DFT results

[DFT-PBEsol] monoclinic YWN3 in #15, (001) slab, 5.8 Å thin film: EA = 3.65 eV
[HISS] Al2BP3, (100) film, about 7 Å thick (on the ordered crystal's own axes), with As for the outermost P: EA = 4.45 eV
[DFT (r2SCAN)] tetragonal Sr4Bi2O in #107, (100) slab, 9.9 Å thin film: EA = 2.36 eV
[hybrid DFT (HSE06)] orthorhombic CdHg2S3 in #36, (100) slab, 6.2 Å thin film: EA = 3.87 eV
[N12-SX] tetragonal AgCu2PSe4 in #121, (100) slab, 5.7 Å thin film: EA = 3.30 eV
[DFT (r2SCAN)] orthorhombic ScTaCo2Bi2 in #31, (010) slab, 8.6 Å thin film: EA = 4.06 eV
[DFT (r2SCAN)] beta-SrCN2, (11-20) slab, 7.9 Å thin film: EA = 1.20 eV
[mBEEF] Te2SeO7, two-dimensional structure: EA = 5.13 eV
[DFT (LDA)] orthorhombic Cd2ZnSe3 in #44, (010) slab, 6.3 Å thin film: EA = 4.23 eV
[mBEEF] triclinic HgTeCl in #2, two-dimensional structure, 4 layers thick: EA = 4.76 eV
[DFT (r2SCAN)] MoSSe, two-dimensional structure: EA = 4.22 eV
[r2SCAN+D3(BJ)] monoclinic ordered Hf0.5Zr0.5S1.75Se0.25 in #8, two-dimensional structure, 2 layers thick: EA = 5.21 eV
[DFT (r2SCAN)] tetragonal ScHfTaO6 in #102, (100) slab, 7.2 Å thin film: EA = 4.08 eV
[DFT-PBEsol] orthorhombic HgZn2SSe2 in #44, (010) slab, 8.1 Å thin film: EA = 4.32 eV
[DFT-PBEsol] monoclinic SrSbS2I in #11, (110) slab, 4.2 Å thin film: EA = 3.68 eV
[WC] triclinic NaIBr3 in #2, (001) slab, 16.1 Å thin film: EA = 4.93 eV